* Sc3NbPd12 (P4/mmm): r2SCAN electrical resistivity due to phonon scattering at room temperature in the direction of highest conductivity (r²SCAN plus any spin-orbit coupling correction) 10.88 micro-ohm cm